Calculated properties

compound	space group	case	theory	remark	maximum zone-center phonon frequency (no LO-TO splitting) [1/cm]
monocalcium aluminate	P21/m	(001) plane strained biaxially by +1.6%	rigid-ion Morse (force field)	without LO-TO splitting	820